Calculated properties

When triclinic Rh₂FeCuF₁₂ (space group P1̄) is calculated with HSEsol, the total magnetic moment per atom is 0.4 μ_B/atom. When Mn3Ni3AsP2 (space group P-6) is calculated with PBEsol, the total magnetic moment per atom is 0.8 μ_B/atom.